Crystal, Case, Theory, Atoms-in-molecules (AIM) charge on Al in the ground state [e], "Final-state Bader charge of Al, including the core-hole charge [e]"
pristine RuAl (110) facet, "surface Al atom (bonded to 6 Ru and 3 Al, and to 2 C and Co of the adsorbate; 0.2 Å below the adsorbate-free surface's top heavy atom) beside intact adsorbed CoCp(CO)2, adsorbed at an areal density of 1.00/nm²", r2SCAN on r2SCAN+rVV10 geometries, 2.08, 0.83